With RPBE, we obtain for nickel at the coincidence-lattice interface of rhodium (111) with the oxygen-terminated (0001) face of α-quartz SiO2 (one solute atom per 0.81 nm², with SiO2 strained -1.5% and -1.5% to fit a 13:4 surface-cell match at 13.9° rotation) (remark: the same calculation in r2SCAN missed its lab check; an idealized interface, with no sites tried inside the SiO2; the fracture surfaces are metastable; the bare oxygen-rich face may have a lower form) a Rice-Wang ΔW_sep per solute, solute retained on the cleaved Rh surface (< 0 embrittling) of 0.29 eV.
Calculations on Ar solute at the Σ5(210)[001] STGB in bcc Mo (areal solute density 1/0.89 nm⁻²) with RPBE (remark: only its sign in r2SCAN was checked against measurements) yield a Rice-Wang strengthening energy per solute atom (positive = strengthening, negative = embrittling), solute in its most stable site on either fracture surface of -6.62 eV.
Calculations on Si substituting for Ru at the coincidence interface of RuAl(110) with Si-terminated 3C-SiC(111) (one solute atom per 1.64 nm², with SiC strained 0.8% and -1.3% to fit a 13:20 surface-cell match at 16.1° rotation) with RPBE (remark: the same calculation in r2SCAN missed its lab check; an idealized interface, with no sites tried inside the SiC; includes a transfer of charge that parted faces wouldn't have) yield a solute-induced change in the work of separation per solute atom in the Rice-Wang model, solute on the SiC side after fracture (negative = embrittling) of -0.52 eV.
With DFT (r2SCAN), we obtain for Ar at the (10-11)[1-210] symmetric tilt grain boundary of hcp Ru (areal solute density 1/0.66 nm⁻²) (remark: only its sign was checked against measurements) a Rice-Wang change in work of separation per solute atom, solute left in its as-cleaved position (negative if embrittling) of -6.69 eV and a ΔW_sep (solute at its as-cleaved surface site) of -1.63 J/m^2.
With DFT (r2SCAN), we obtain for Ag at the coincidence boundary between Ru (0001) and 3C-SiC (111) terminated by Si (one solute atom per 0.76 nm², with SiC strained 1.4% and 1.4% to fit a 4:3 surface-cell match at 30° rotation) (remark: this method missed its lab check; an idealized interface, with no sites tried inside the SiC; includes a transfer of charge that parted faces wouldn't have) a solute-induced change in the work of separation per solute atom in the Rice-Wang model, solute on the SiC side after fracture (negative = embrittling) of -0.81 eV and a ΔW_sep/A, solute on the SiC fracture surface of -0.17 J/m^2.
With DFT-PBEsol, we obtain for Co substituting for Al at the coincidence interface of RhAl(110) with O-terminated α-quartz SiO2(0001) (one solute atom per 1.25 nm², matched at 10:6 surface cells, rotated by 0°, SiO2 strained by 0.9% and -1.1%) (remark: the same calculation in r2SCAN missed its lab check; an idealized interface, with no sites tried inside the SiO2; the partner has distorted; the conductor would break within itself first; the fracture surfaces are metastable; the bare oxygen-rich face may have a lower form) a solute-induced change in the work of separation per solute atom in the Rice-Wang model, solute on the RhAl side after fracture (negative = embrittling) of -0.56 eV.
Calculations on Cl on the Si site at the tetragonal MoSi2(110)/N-terminated wurtzite AlN(000-1) coincidence interface (one solute atom per 0.71 nm², with AlN strained -2.8% and -3.1% to fit a 4:9 surface-cell match at 0.1° rotation) with DFT (r2SCAN) (remark: this method missed its lab check; an idealized interface, with no sites tried inside the AlN; the conductor would break within itself first; the fracture surfaces are metastable) yield a solute-induced change in the work of separation per solute atom in the Rice-Wang model, solute on the MoSi2 side after fracture (negative = embrittling) of -3.49 eV and a ΔW_sep/A, solute on the MoSi2 fracture surface of -0.79 J/m^2.
Calculations on Al_Si at the NiSi2(111)/3C-SiC(111) coincidence interface with Si termination on both sides (one solute atom per 1.13 nm², with SiC strained 2.9% and 2.9% to fit a 9:13 surface-cell match at 13.9° rotation) with DFT-PBEsol (remark: the same calculation in r2SCAN missed its lab check; an idealized interface, with no sites tried inside the SiC; the conductor would break within itself first) yield a solute-induced change in the work of separation per solute atom in the Rice-Wang model, solute on the NiSi2 side after fracture (negative = embrittling) of -0.10 eV.
With DFT-PBEsol, we obtain for Cl substituting for Si at the coincidence interface of B20 CoSi(001) with TiN(001) (one solute atom per 0.77 nm², with TiN strained -2.4% and -2.4% to fit a 4:9 surface-cell match at 0° rotation) (remark: the same calculation in r2SCAN missed its lab check; an idealized interface, with no sites tried inside the TiN; the interface was relaxed in a higher electronic state) a solute-induced change in the work of separation per solute atom in the Rice-Wang model, solute on the TiN side after fracture (negative = embrittling) of -1.09 eV.
Calculations on Mg substituting for Mo at the coincidence interface of tetragonal MoSi2(110) with Ti-terminated TiN(111) (one solute atom per 0.71 nm², matched at 4:9 surface cells, rotated by 0.1°, TiN strained by 0.9% and 0.6%) with DFT (r2SCAN) (remark: this method missed its lab check; an idealized interface, with no sites tried inside the TiN; the conductor would break within itself first) yield a solute-induced change in the work of separation per solute atom in the Rice-Wang model, solute on the MoSi2 side after fracture (negative = embrittling) of -1.69 eV and a ΔW_sep/A, solute on the MoSi2 fracture surface of -0.38 J/m^2.
With DFT-PBEsol, we obtain for Cu substituting for Ni at the coincidence interface of NiAl(110) with Ta-terminated WC-type TaN(0001) (one solute atom per 1.51 nm², matched at 13:20 surface cells, rotated by 16.1°, TaN strained by 1.5% and -0.6%) (remark: the same calculation in r2SCAN missed its lab check; an idealized interface, with no sites tried inside the TaN; the conductor would break within itself first) a solute-induced change in the work of separation per solute atom in the Rice-Wang model, solute on the NiAl side after fracture (negative = embrittling) of -0.17 eV.
Calculations on Ge at the Rh(111)/β-Si3N4(0001) coincidence interface (one solute atom per 1.56 nm², with Si3N4 strained 2% and 2% to fit a 25:3 surface-cell match at 30° rotation) with DFT (r2SCAN) (remark: this method missed its lab check; an idealized interface, with no sites tried inside the Si3N4; the host has moments that may be an artifact; the fracture surfaces are metastable; includes a transfer of charge that parted faces wouldn't have) yield a solute-induced change in the work of separation per solute atom in the Rice-Wang model, solute on the Si3N4 side after fracture (negative = embrittling) of 1.71 eV and a ΔW_sep/A, solute on the Si3N4 fracture surface of 0.18 J/m^2.
With DFT-PBEsol, we obtain for Cu substituting for Mo at the coincidence interface of tetragonal MoSi2(110) with O-terminated α-quartz SiO2(0001) (one solute atom per 1.59 nm², matched at 9:7 surface cells, rotated by 19°, SiO2 strained by 4.4% and 4%) (remark: the same calculation in r2SCAN missed its lab check; an idealized interface, with no sites tried inside the SiO2; the partner has distorted; the conductor would break within itself first; the fracture surfaces are metastable; the bare oxygen-rich face may have a lower form) a solute-induced change in the work of separation per solute atom in the Rice-Wang model, solute on the MoSi2 side after fracture (negative = embrittling) of -0.87 eV.
With DFT-PBEsol, we obtain for Sb at the Mo/α-Al2O3 coincidence phase boundary, (110) plane of Mo against the Al-terminated (0001) plane of α-Al2O3 (one solute atom per 0.77 nm², with Al2O3 strained 2.4% and -3.9% to fit a 11:4 surface-cell match at 7.1° rotation) (remark: the same calculation in r2SCAN missed its lab check; an idealized interface, with no sites tried inside the Al2O3; the cell's two interfaces act on each other across the thin layer) a Rice-Wang ΔW_sep per solute, solute retained on the cleaved Mo surface (< 0 embrittling) of -2.44 eV.
Calculations on Ag at the Mo(110)/TiN(111) coincidence interface with N-terminated TiN (one solute atom per 0.98 nm², with TiN strained 0.2% and -2.7% to fit a 14:13 surface-cell match at 0.8° rotation) with DFT-PBEsol (remark: the same calculation in r2SCAN missed its lab check; an idealized interface, with no sites tried inside the TiN; the fracture surfaces are metastable) yield a Rice-Wang ΔW_sep per solute, solute retained on the cleaved Mo surface (< 0 embrittling) of -1.75 eV.
Calculations on Al substituting for Ni at the coincidence interface of Si-terminated NiSi2(111) with Ti-terminated TiN(111) (one solute atom per 0.88 nm², matched at 7:12 surface cells, rotated by 10.9°, TiN strained by -2.8% and -2.8%) with DFT (r2SCAN) (remark: this method missed its lab check; an idealized interface, with no sites tried inside the TiN; the conductor would break within itself first) yield a solute-induced change in the work of separation per solute atom in the Rice-Wang model, solute on the TiN side after fracture (negative = embrittling) of 0.56 eV and a ΔW_sep/A, solute on the TiN fracture surface of 0.10 J/m^2.
Calculations on interfacial Ru replacing Sc in the CSL-matched Al3Sc(111)/AlN(000-1) interface with N-terminated wurtzite AlN (one solute atom per 1.16 nm², with AlN strained 3.2% and 3.2% to fit a 4:13 surface-cell match at 13.9° rotation) with RPBE (remark: the same calculation in r2SCAN missed its lab check; an idealized interface, with no sites tried inside the AlN; the fracture surfaces are metastable; the conductor would break within itself first) yield a solute-induced change in the work of separation per solute atom in the Rice-Wang model, solute on the Al3Sc side after fracture (negative = embrittling) of -0.33 eV.
With r2SCAN+rVV10, we obtain for Co substituting for Al at the coincidence interface of Al-terminated θ-CuAl2(001) with two sheets of graphene (one solute atom per 1.08 nm², matched at 3:20 surface cells, rotated by 15°, graphene strained by 3.5% and -0.4%) (remark: the same calculation in r2SCAN missed its lab check; an idealized interface, with no sites tried inside the graphene) a solute-induced change in the work of separation per solute atom in the Rice-Wang model, solute on the CuAl2 side after fracture (negative = embrittling) of -0.06 eV and a ΔW_sep/A, solute on the CuAl2 fracture surface of -0.01 J/m^2.
Calculations on Zr in place of Hf at the (110) twin boundary in m-HfO2 (charge state q = 0, one solute per 1.15 nm² of boundary) with hybrid DFT (HSE06) (remark: not checked against measurements; the cut leaves faces that lie above the crystal's plain ones) yield a Rice-Wang strengthening energy per solute atom (positive = strengthening, negative = embrittling), solute in its most stable site on either fracture surface of -0.13 eV.
Calculations on Zn at the fcc Ir Σ9 (114)[1-10] symmetric tilt GB (areal solute density 1/1.25 nm⁻²) with DFT (r2SCAN) (remark: only its sign was checked against measurements; the parted cell's thin grains changed as it relaxed) yield a Rice-Wang strengthening energy per solute atom (positive = strengthening, negative = embrittling), solute in its most stable site on either fracture surface of -0.81 eV and a solute-induced change in work of separation, with the solute at its most stable site on either fracture surface of -0.10 J/m^2.
Calculations on O on an interstitial site of the Al-terminated θ-CuAl2(001) / Ta-terminated WC-type TaN(0001) coincidence interface (one solute atom per 1.08 nm², with TaN strained 0.1% and -3.7% to fit a 3:15 surface-cell match at 15° rotation) with DFT (r2SCAN) (remark: this method missed its lab check; an idealized interface, with no sites tried inside the TaN; the host has moments that may be an artifact; the conductor would break within itself first; the fracture surfaces are metastable) yield a solute-induced change in the work of separation per solute atom in the Rice-Wang model, solute on the CuAl2 side after fracture (negative = embrittling) of -0.06 eV and a ΔW_sep/A, solute on the CuAl2 fracture surface of -0.01 J/m^2.
Calculations on Rh at the coincidence interface of Cu(111) with β-Si3N4(0001) (one solute atom per 0.50 nm², matched at 9:1 surface cells, rotated by 0°, Si3N4 strained by -0.3% and -0.3%) with RPBE (remark: the same calculation in r2SCAN missed its lab check; an idealized interface, with no sites tried inside the Si3N4; the conductor would break within itself first; the fracture surfaces are metastable; includes a transfer of charge that parted faces wouldn't have) yield a solute-induced change in the work of separation per solute atom in the Rice-Wang model, solute on the Si3N4 side after fracture (negative = embrittling) of 1.35 eV.
With DFT-PBEsol, we obtain for Ru substituting for Si at the (113) twin boundary in C54 TiSi2 (one solute atom per 0.72 nm², with a the shortest axis and c the longest) (remark: not checked against measurements; the fracture surfaces are metastable) a Rice-Wang strengthening energy per solute atom (positive = strengthening, negative = embrittling), solute in its most stable site on either fracture surface of 0.30 eV.
Calculations on solute Zn at the coherent Ir(111)/Ru(0001) heterointerface (0.77 nm² of interface per solute atom, supercell with 1:1 surface cells, rotation angle 0°, in-plane strains in Ru of 0.5% and 0.5%) with RPBE (remark: the same calculation in r2SCAN missed its lab check; an idealized interface, with no sites tried inside the Ru; the conductor would break within itself first) yield a Rice-Wang ΔW_sep per solute, solute retained on the cleaved Ir surface (< 0 embrittling) of -0.64 eV.
Calculations on Mo substituting for Al at the coincidence interface of RuAl(110) with Ta-terminated WC-type TaN(0001) (one solute atom per 1.51 nm², matched at 6:10 surface cells, rotated by 24.7°, TaN strained by 1.6% and -0.5%) with DFT (r2SCAN) (remark: this method missed its lab check; an idealized interface, with no sites tried inside the TaN; its electronic state is unsure; the host has moments that may be an artifact; the conductor would break within itself first) yield a solute-induced change in the work of separation per solute atom in the Rice-Wang model, solute on the RuAl side after fracture (negative = embrittling) of -0.22 eV and a ΔW_sep/A, solute on the RuAl fracture surface of -0.02 J/m^2.
Calculations on Si substituting for Al at the coincidence interface of Al3Sc(111) with Si-terminated 3C-SiC(111) (one solute atom per 1.16 nm², with SiC strained 4.1% and 4.1% to fit a 4:13 surface-cell match at 13.9° rotation) with RPBE (remark: the same calculation in r2SCAN missed its lab check; an idealized interface, with no sites tried inside the SiC; the conductor would break within itself first; includes a transfer of charge that parted faces wouldn't have) yield a solute-induced change in the work of separation per solute atom in the Rice-Wang model, solute on the SiC side after fracture (negative = embrittling) of 0.25 eV.
With DFT-PBEsol, we obtain for Cu_Al at the Σ5 (210)[001] STGB of CsCl-type NiAl (areal solute density 1/0.73 nm⁻²) (remark: not checked against measurements) a Rice-Wang strengthening energy per solute atom (positive = strengthening, negative = embrittling), solute in its most stable site on either fracture surface of -0.19 eV.
Calculations on Ag solute at the Σ5(310)[001] STGB in bcc W (areal solute density 1/0.79 nm⁻²) with RPBE (remark: only its sign in r2SCAN was checked against measurements) yield a Rice-Wang strengthening energy per solute atom (positive = strengthening, negative = embrittling), solute in its most stable site on either fracture surface of -2.40 eV.
With DFT-PBEsol, we obtain for Ta substituting for Al at the (211) twin boundary in θ-CuAl2 (areal solute density 1/0.74 nm⁻²) (remark: not checked against measurements) a Rice-Wang change in work of separation per solute atom, solute left in its as-cleaved position (negative if embrittling) of 1.53 eV.
Calculations on Nb at the coincidence interface of Rh(111) with Ti-terminated TiN(111) (one solute atom per 1.00 nm², matched at 16:13 surface cells, rotated by 13.9°, TiN strained by -0.4% and -0.4%) with DFT-PBEsol (remark: the same calculation in r2SCAN missed its lab check; an idealized interface, with no sites tried inside the TiN; the conductor would break within itself first) yield a Rice-Wang ΔW_sep per solute, solute retained on the cleaved Rh surface (< 0 embrittling) of -0.40 eV.
Calculations on Li solute at the CSL-matched Cu(111)‖Ru(0001) interface (0.72 nm² of interface per solute atom, supercell with 13:12 surface cells, rotation angle 16.1°, in-plane strains in Ru of -2.7% and -2.7%) with RPBE (remark: the same calculation in r2SCAN missed its lab check; an idealized interface, with no sites tried inside the Ru; the conductor would break within itself first) yield a Rice-Wang ΔW_sep per solute, solute retained on the cleaved Ru surface (< 0 embrittling) of -0.55 eV.
With RPBE, we obtain for substitutional Sb on a Si site at the C54 TiSi2(001)/bcc Ta(110) coincidence interface (interfacial solute concentration 1 atom per 1.18 nm², surface meshes matched 6:15, azimuthal rotation 10.7°, epitaxial strains in Ta of 1.6% and 0.2%, Miller indices for a < b < c) (remark: the same calculation in r2SCAN missed its lab check; an idealized interface, with no sites tried inside the Ta; the conductor would break within itself first) a solute-induced change in the work of separation per solute atom in the Rice-Wang model, solute on the TiSi2 side after fracture (negative = embrittling) of -1.01 eV.